Simulation summary

Calculations on BaGaAl (#187) with r2SCAN+D3(BJ)-ATM yield a volume of 29.6 Å3/atom.
Calculations on NiAs-type PdTe with SG4 yield a D(E) averaged from about 0.4 eV below to about 0.4 eV above EF of 0.508 states/eV per atom.
With r2SCAN+rVV10, we obtain for a neutral S vacancy (next to 2 Cd and 3 Pb) in Pb3CdS4 (Imm2) (24-atom cell) an average outward displacement of the defect's nearest neighbors of -0.134 Å and a max. displacement of host atoms of 0.386 Å.
With PBEsol+DMFT, we obtain for CrTiSiN (11-20) (#160) (t_film = 8.7 Å) a largest long-lived d-shell local moment in the paramagnetic state of 3.805 μ_B and a max. d-shell μ_inst of 3.984 μ_B.
Calculations on Ta2Au (#140) with PBEsol yield a D(E) averaged from about 0.4 eV below to about 0.4 eV above EF of 0.812 states/eV per atom.
Calculations on a neutral Vac_Ca center in Ca3Y3AgS8 (#166) (30-atom supercell, referenced to the pure elements) with r2SCAN+rVV10 yield a defect formation energy of 4.80 eV.
Calculations on a neutral C_i center in MoCo2Al (#123) (32-atom supercell, referenced to the pure elements) with r²SCAN yield a defect formation energy of 0.50 eV.
With r²SCAN, we obtain for CsCrSe2 (#160) a volume of 26.4 Å3/atom.
Calculations on SnGe2SSe2 (#156) with r²SCAN yield an enthalpy of formation of -0.24 eV atom⁻¹.
With PET-OMat-S (machine-learned potential), we obtain for Al12Co2Ni (C2/m) (remark: doubtful: the cell and its end members may not have kept one structure) an energy of mixing ΔE_mix (reference states: Al4Co and Al4Ni, both in space group Cmmm) of 13.64 meV atom⁻¹.
Calculations on SrCa3Zn2 (#123) with PET-OMAD-S (machine-learned potential) yield a GH of 16.51 GPa, a Young's modulus (Voigt–Reuss–Hill average) of 40.20 GPa, an elastic stiffness c11 of 49.77 GPa, an elastic stiffness c12 of 9.95 GPa, an elastic stiffness c13 of 14.22 GPa and an elastic stiffness c33 of 37.98 GPa.
With MS0, we obtain for HfFeIrGa (110) (#216) (t_film = 6.5 Å) (remark: doubtful: it includes the strain energy of another functional's geometry) a surface energy σ of 2.26 J m-2.
With r²SCAN, we obtain for a neutral Vac_S center (site 2 of 7) in NbMo3S7Se (#8) (24-atom supercell) a D(E) averaged from about 0.4 eV below to about 0.4 eV above EF of 0.329 states/eV per atom.
Calculations on ZnC (#194) with r²SCAN yield a D(E) averaged from about 0.4 eV below to about 0.4 eV above EF of 0.136 states/eV per atom.
With r²SCAN, we obtain for a Rh_Co center in ZrIrCo4 (#216) (on 1 of 16 sublattice sites) (remark: doubtful: it includes the strain energy of another functional's geometry) a substitution energy E_sub of 0.04 eV.
Calculations on Ca2CoPt3Si4 (P-4m2) with PBEsol yield a D(E) averaged from about 0.4 eV below to about 0.4 eV above EF of 0.464 states/eV per atom, a spin polarization near the Fermi level of 5.20 % and a maximum local spin moment of 0.451 μ_B.
With MACE-MPA-0 (machine-learned potential), we obtain for a neutral Vac_Fe center (site 4 of 4) in MgTa3Fe8 (#156) (36-atom supercell, referenced to the pure elements) a defect formation energy of 2.23 eV.
With HSE06, we obtain for a Sb_Te center (next to 4 Hg) in HgZnTe2 (#156) (on 1 of 16 sublattice sites) a substitution energy E_sub of 1.07 eV.
Calculations on the (100) surface of CsKPdH4 (I-4m2) (9.1 Å film) with r2SCAN+D3(BJ)-ATM yield an electron affinity (EA) of 1.55 eV.
Calculations on Pd5Ni2 (100) (#139) (t_film = 5.4 Å) with PBEsol yield a ⟨dNN⟩ of 2.521 Å and a minimum interatomic distance of 2.337 Å.
Calculations on a Hf_Co center in Mn2CoGe (#216) (on 1 of 8 sublattice sites) with PBEsol (remark: doubtful: the cells may be in different spin or electronic states, so their differences needn't come from the stated change) yield a spin polarization near the Fermi level of 46.99 % and a net magnetic moment of the simulation cell (spin only) of 23.76 μ_B.
With PET-OMAD-S (machine-learned potential), we obtain for Nb substituting for Zr in Zr2WGe2 (P4/mbm) (1 in 12) a substitution energy E_sub of 0.93 eV.
With revTPSS, we obtain for CaSnS2 (101) (#129) (t_film = 7.6 Å) (remark: doubtful: it includes the strain energy of another functional's geometry) a surface energy σ of 0.59 J m-2.
With vdW-DF3-opt1, we obtain for a neutral Vac_Sc center (site 2 of 2) in Sc2S (#186) (24-atom supercell) a D(E) averaged from about 0.4 eV below to about 0.4 eV above EF of 0.972 states/eV per atom.